Computed values

bare W(110) versus amorphous Si3N4 with 4.3 NH2 and 4.3 NH per nm², initial uptake of bis(cyclopentadienyl)dimethylhafnium after the inhibitor (dimethylamino)trimethylsilane (100 Pa; a layer with a one-molecule gap in each cell wherever it stays), precursor at 10 Pa by transition-state theory on rev-vdW-DF2//r²SCAN+rVV10 (no better than guessing on published processes) (remark: this method missed its lab check on sticking probabilities; first steps on ideal surfaces, not a film's selectivity; one patch of a glass that a learned potential made; the limits are for a further step that takes 1 s or no time; the slab has a lower form; this approach missed its lab check on selectivity; uptake on W(110) may be too high) -> lower limit of log10 of the uptake-rate ratio W(110)/Si3N4 at 350 °C 4.8, upper estimate of log10 of the uptake rate on W(110) relative to Si3N4 at 350 °C 8.7